We ran r2SCAN on Zr₄N₃ [R3m] (+1.6% (0001) biaxial strain) (remark: doubtful: the average over energy may be far from the value at the Fermi level itself, and can even change the other way) and found that its density of electronic states g(E) within roughly 0.2 eV on either side of the Fermi level is 0.655 states/eV per atom. When PbCdAgCuSe₂Te₂ [P1] is calculated with r2SCAN, the density of electronic states g(E) within roughly 0.2 eV on either side of the Fermi level is 0.208 states/eV per atom. We ran DSH on RhNaS₂ [R3̄m] and found that its calculated Eg is 2.41 eV. When Ga2Al2As3Sb [R3m] (on the lattice of Ga2Al2P3Sb) is calculated with PET-MAD-S 1.6 (machine-learned potential), the Hill shear modulus is 36.95 GPa, the polycrystalline Young's modulus (Hill) is 97.32 GPa, the C11 is 143.9 GPa, the C12 is 63.33 GPa, the C13 is 55.14 GPa and the C33 is 162.7 GPa. We ran r2SCAN on LaBiIn2O6 [Pmn21] (+1% biaxial strain in the (010) plane, other dimensions held) and found that its threshold energy for strong absorption (10 per micrometer) is 3.758 eV, its R(589 nm) is 16.45 %, its real refractive index (589 nm) is 2.364, its optical extinction coefficient at a wavelength of 589 nm is 0.000, its real refractive index (193 nm) is 2.159 and its optical extinction coefficient at a wavelength of 193 nm is 1.365. When Zn₂SiTe₄ [I4̄2m] is calculated with MACE-MPA-0 (machine-learned potential), the B0 is 29 GPa. When BiGd₄SbO₄ [P4/mmm] is calculated with PBEsol, the B0 is 73 GPa. When Pt₂Fe₅Mn [I4/mmm] is calculated with PBEsol, the crystallographic density Dx is 11.96 g/cm3, the mean NN distance is 2.555 Å, the a-axis lattice constant is 5.110 Å, the lattice parameter c is 7.705 Å and the ⟨dNN⟩ (Pt site, 8-fold coordination) is 2.598 Å. We ran MACE-MPA-0 (machine-learned potential) on Co₂TaMg [Fm3̄m] and found that its longitudinal wave speed cL in a polycrystal is 5.290 km s⁻¹, its transverse elastic wave velocity in the polycrystal is 2.754 km s⁻¹ and its Debye temperature from elastic constants is 382.6 K. When Ni₃RuGeSi₃ [R3] is calculated with r2SCAN (remark: doubtful: it includes the strain energy of another functional's geometry), the ΔHf is -0.41 eV atom⁻¹. We ran PBEsol on Au₇Ir [Fm3̄m] (remark: without LO-TO splitting) and found that its maximum zone-center phonon frequency (no LO-TO splitting) is 167 cm-1. When diniobium pentoxide (Nb₂O₅) [Pnma] is calculated with PBEsol, the threshold energy for strong absorption (10 per micrometer) is 3.871 eV, the R(589 nm) is 16.02 %, the real refractive index (589 nm) is 2.335, the optical extinction coefficient at a wavelength of 589 nm is 0.000 and the real refractive index (193 nm) is 1.907. In experiments on Nb2O5 (B, C2/c), the refractive index is 2.64 (at 632.8 nm). We ran r2SCAN on Ca3Mg [Cmcm] (+0.75% uniaxial strain along [001]) and found that its V/N is 38.3 Å³/atom. When ZnMg₄SSe₄ [P1] is calculated with HSE06, the V/N is 24.9 Å³/atom. We ran PBEsol on NbSr₄Sb₃O₁₄ [Cm] (+1% (001) biaxial strain) and found that its V/N is 14.2 Å³/atom. We ran r²SCAN+D3(BJ) on Sn₂ZrHfSe₈ [P1̄] and found that its ΔHf is -0.94 eV atom⁻¹. We ran HSE06 on cupric molybdate-III [P1̄] (remark: not the ground state) and found that its ΔHf is -1.50 eV atom⁻¹. In experiments on it, the formation enthalpy is -225 kcal/mol (298 K). When AuAsS [Pca2₁] ((001) plane strained biaxially by +3%, remaining dimensions unchanged) is calculated with rev-vdW-DF2, the calculated Eg is 0.29 eV. We ran r²SCAN+D3(BJ) on tantalum(IV) selenide (TaSe₂) [Fmm2] ((010) plane strained biaxially by +2%, remaining dimensions unchanged) and found that its mean NN distance is 2.606 Å, its minimum first-shell distance around Se is 2.606 Å and its maximum distance from Se to its first-shell neighbors is 2.611 Å. When Ru5Mo3 [P4/mmm] (on the lattice of W5Mo3) is calculated with AM05, the density of electronic states g(E) within roughly 0.2 eV on either side of the Fermi level is 1.112 states/eV per atom. We ran r2SCAN on W₂Si [P3̄1m] and found that its V/N is 17.7 Å³/atom. We ran PBEsol on Cu₅Rh [P4/mmm] and found that its V/N is 11.9 Å³/atom. We ran WC on W₅Ta₄ [P3̄m1] and found that its V/N is 16.5 Å³/atom. We ran PBEsol on MgRh6Pt [C2/m] (at 5 GPa) and found that its calculated Eg is 0.00 eV.